Computed values

VNi$_{6}$Rh$_{2}$ (C2/m, no. 12) by DFT (r2SCAN) => V$_{zz}$ at the V nucleus 1.68 ×10²¹ V/m², η of the EFG at V 0.15, magnitude of C$_{Q}$(V) 2.12 MHz, highest ν$_{NQR}$(V) 0.453 MHz, V$_{zz}$ at the Rh nucleus -4.10 ×10²¹ V/m², η of the EFG at Rh 0.09
CrCoAs (Pnma, no. 62) by DFT (r2SCAN) => V$_{zz}$ at the Cr nucleus -1.65 ×10²¹ V/m², η of the EFG at Cr 0.47, magnitude of C$_{Q}$(Cr) 5.97 MHz, highest ν$_{NQR}$(Cr) 3.10 MHz, V$_{zz}$ at the Co nucleus 1.15 ×10²¹ V/m², η of the EFG at Co 0.29
GdThAu2 (Pmn21) by DFT (r2SCAN) => V$_{zz}$ at the Gd nucleus 7.65 ×10²¹ V/m², η of the EFG at Gd 0.42, magnitude of C$_{Q}$(Gd) 235 MHz, highest ν$_{NQR}$(Gd) 121 MHz, V$_{zz}$ at the Th nucleus 20.7 ×10²¹ V/m², η of the EFG at Th 0.12
RbNiPdF$_{6}$ (C2, no. 5) by r²SCAN+U => V$_{zz}$ at the Rb nucleus -6.06 ×10²¹ V/m², η of the EFG at Rb 0.30, magnitude of C$_{Q}$(Rb) 19.5 MHz, highest ν$_{NQR}$(Rb) 9.92 MHz, V$_{zz}$ at the Ni nucleus 2.55 ×10²¹ V/m², η of the EFG at Ni 0.03
CaAcInBr$_{6}$ (P$\bar{3}$1c, no. 163) by r²SCAN+rVV10 => V$_{zz}$ at the Ca nucleus 0.051 ×10²¹ V/m², η of the EFG at Ca 0.00, magnitude of C$_{Q}$(Ca) 0.050 MHz, highest ν$_{NQR}$(Ca) 0.011 MHz, V$_{zz}$ at the In nucleus 0.92 ×10²¹ V/m², η of the EFG at In 0.00
hexagonal CsNiF3 (P63/mmc) by r²SCAN+U => V$_{zz}$ at the Cs nucleus 4.60 ×10²¹ V/m², η of the EFG at Cs 0.00, magnitude of C$_{Q}$(Cs) 0.381 MHz, highest ν$_{NQR}$(Cs) 0.082 MHz, V$_{zz}$ at the Ni nucleus -0.33 ×10²¹ V/m², η of the EFG at Ni 0.00
Ca$_{4}$P$_{2}$Te (I$\bar{4}$2d, no. 122) by r²SCAN+rVV10 => V$_{zz}$ at the Ca nucleus 1.11 ×10²¹ V/m², η of the EFG at Ca 0.77, magnitude of C$_{Q}$(Ca) 1.09 MHz, highest ν$_{NQR}$(Ca) 0.220 MHz, V$_{zz}$ at the P nucleus 2.13 ×10²¹ V/m², η of the EFG at P 0.97
Th$_{2}$Cd$_{3}$Pb$_{3}$ (Pmmm, no. 47) by DFT (r2SCAN) => V$_{zz}$ at the Th nucleus 2.00 ×10²¹ V/m², η of the EFG at Th 0.13, magnitude of C$_{Q}$(Th) 151 MHz, highest ν$_{NQR}$(Th) 45.0 MHz
CuZn$_{8}$ (I4/mmm, no. 139) by DFT (r2SCAN) => V$_{zz}$ at the Cu nucleus 0.15 ×10²¹ V/m², η of the EFG at Cu 0.00, magnitude of C$_{Q}$(Cu) 0.816 MHz, highest ν$_{NQR}$(Cu) 0.408 MHz
Ba$_{2}$H$_{3}$At (P$\bar{3}$m1, no. 164) by DFT (r2SCAN) => V$_{zz}$ at the Ba nucleus 5.58 ×10²¹ V/m², η of the EFG at Ba 0.00, magnitude of C$_{Q}$(Ba) 31.9 MHz, highest ν$_{NQR}$(Ba) 15.9 MHz, V$_{zz}$ at the At nucleus 18.1 ×10²¹ V/m², η of the EFG at At 0.00
Rb4AgPu3O12 (I4/m) by r²SCAN+U => V$_{zz}$ at the Rb nucleus 2.67 ×10²¹ V/m², η of the EFG at Rb 0.39, magnitude of C$_{Q}$(Rb) 8.63 MHz, highest ν$_{NQR}$(Rb) 4.42 MHz, V$_{zz}$ at the Ag nucleus -1.51 ×10²¹ V/m², η of the EFG at Ag 0.00
Mg$_{4}$Pd$_{15}$Te (P4/mmm, no. 123) by DFT (r2SCAN) => V$_{zz}$ at the Te nucleus 8.54 ×10²¹ V/m², η of the EFG at Te 0.00